Computed values

Task: estimate the LDA result for FeTaNbO6 [Cm] (spins parallel).
Answer: largest spin moment on one atom 3.514 μB

Task: estimate the LAK result for RbKNaAuF$_6$ [F$\bar{4}$3m, No. 216].
Answer: density of states within about 0.2 eV of the Fermi level 0.912 states/eV per atom

Task: estimate the PBEsol result for MoTlF$_6$ [Fm$\bar{3}$m, No. 225].
Answer: formation energy -2.36 eV per atom

Q: What does PET-MAD-S 1.6+D3(BJ) (machine-learned potential) give for C$_6$H$_{14}$P$_4$O$_4$Te$_2$ [P$\bar{1}$, No. 2] (biaxially strained by +2.4% in the (001) plane)?
A: The volume is 14.1 Å³ per atom.

Task: estimate the PBEsol result for PdB [I4$_1$/amd, No. 141] (remark: doubtful: the cell is unstable against strain in DFT).
Answer: elastic constant C11 278.3 GPa, elastic constant C12 185.2 GPa, elastic constant C13 230.5 GPa, elastic constant C33 376.8 GPa and elastic constant C44 -46.16 GPa

Q: What does PBEsol give for Hg$_4$SSe$_2$Te [C2, No. 5]?
A: The calculated band gap is 0.00 eV.

Task: estimate the PBEsol result for SrPdZnAsSb [P4/nmm, No. 129].
Answer: lowest optical phonon at the zone centre (negative if imaginary) -35.97 cm⁻¹

Task: estimate the HSE06 result for Ta$_3$Nb$_3$In$_2$ [I4mm, No. 107].
Answer: volume 18.7 Å³ per atom

Q: What does HSE06 give for In2Te [Fmm2]?
A: The density of states within about 0.2 eV of the Fermi level is 0.240 states/eV per atom and the mean Fermi velocity is 7.752 10⁵ m/s.

Q: What does PET-OMAD-S (machine-learned potential) give for MgCu$_2$In$_2$S$_5$ [P1, No. 1]?
A: The volume is 21.1 Å³ per atom.

Task: estimate the LDA result for CoAuAgSn$_2$ [P3m1, No. 156] (moments aligned ferromagnetically).
Answer: net magnetic moment 0.00 μB per atom

Q: What does PET-OMat-S (machine-learned potential) give for HfZrTiSe$_6$ [P312, No. 149] (remark: doubtful: it includes the strain energy of another functional's geometry)?
A: The formation energy is -1.25 eV per atom.

Task: estimate the HSE12s result for Cd$_6$TiO$_8$ [Fm$\bar{3}$m, No. 225] (pressurized to 2 GPa).
Answer: calculated band gap 1.98 eV

Task: estimate the rev-vdW-DF2 result for HfPdFeGa [I$\bar{4}$m2, No. 119] ([001]–[110] shear strain: +3.6%).
Answer: density of states within about 0.4 eV of the Fermi level 0.565 states/eV per atom and largest spin moment on one atom 1.258 μB

Task: estimate the PBEsol result for RbAmO$_2$F$_2$ [R$\bar{3}$m, No. 166] (biaxially strained by +0.75% in the (11$\bar{2}$0) plane) (remark: doubtful).
Answer: density of states within about 0.2 eV of the Fermi level 0.937 states/eV per atom and spin polarisation near the Fermi level 100 %

Task: estimate the r²SCAN result for Fe$_7$Pd$_9$ [I4/mmm, No. 139] (remark: not the ground state).
Answer: density 9.934 g/cm³, mean distance to the nearest neighbour 2.606 Å, lattice constant a 8.035 Å, lattice constant c 6.984 Å and mean distance from the Fe site to its 12 nearest neighbours 2.722 Å